Crystal	Case	Functional	Remark	Adsorption energy (negative if bound) [eV]
EtSH adsorbed on bare β-Si3N4(10-10)	coverage 0.76 per nm², intact	rev-vdW-DF2//r2SCAN+rVV10	not checked against measurements	-1.73